DFT results

crystal & symmetry & method & average volume per atom [Å³/atom] \\
\hline
Sr3In4O9 & R32 & SevenNet-0+D3(BJ) (machine-learned potential) & 14.9 \\
CoRh$_3$Te$_4$Br$_4$ & #160 & r2SCAN+rVV10 & 24.8 \\